DFT results

r²SCAN+U run on Na4FeO3 [Cc] (remark: without LO-TO splitting) finished: highest optical phonon frequency at Γ = 585 cm^-1
r2SCAN run on SrZrSi2O7 [P2_1/c] (remark: without LO-TO splitting) finished: highest optical phonon frequency at Γ = 1105 cm^-1
r²SCAN+rVV10 run on CsHf2Br9 [P2/c] (remark: without LO-TO splitting) finished: highest optical phonon frequency at Γ = 244 cm^-1
r²SCAN+U+rVV10 run on MgV8O20 [Pm] (remark: without LO-TO splitting) finished: highest optical phonon frequency at Γ = 1088 cm^-1
r²SCAN+rVV10 run on Cs3GaSe3 [P21/c] (remark: without LO-TO splitting) finished: highest optical phonon frequency at Γ = 257 cm^-1
r²SCAN+U run on SrFe2(PO4)2 [P21/c] (remark: without LO-TO splitting) finished: highest optical phonon frequency at Γ = 1133 cm^-1
r2SCAN run on CaZrSiO5 [C2/c] (remark: has imaginary modes; without LO-TO splitting) finished: highest optical phonon frequency at Γ = 972 cm^-1
r²SCAN+rVV10 run on ordered Mg0.25Cd0.75Te [Amm2] (remark: without LO-TO splitting) finished: highest optical phonon frequency at Γ = 255 cm^-1
r2SCAN run on RhGeSbO6 [P-31c] (remark: without LO-TO splitting) finished: highest optical phonon frequency at Γ = 724 cm^-1
r²SCAN+U run on EuFeTeO6 [P-31c] (remark: without LO-TO splitting) finished: highest optical phonon frequency at Γ = 699 cm^-1
r2SCAN run on LiCu2BP2O8(OH)2 [C2/c] (remark: without LO-TO splitting) finished: highest optical phonon frequency at Γ = 3685 cm^-1
r2SCAN run on CaIrBO5 [P-1] (remark: has imaginary modes; without LO-TO splitting) finished: highest optical phonon frequency at Γ = 935 cm^-1